PBEsol on HSE06 geometries predicts that a manganese–vacancy defect pair (MnGa–VGa) in gallium(III) nitride (charge 0, spin 5/2, about Cs symmetry, nucleus: Ga with 4 N at 1.93 to 1.95 Å, 3.21 Å from the atom with the most spin, mean of 2 alike) (remark: may be spin-contaminated; not a gapped ground state in this method) has a ⁶⁹Ga nuclear quadrupole coupling eQV_zz/h of 2.84 MHz and a net spin within the atom's Voronoi cell of 0.016 electrons.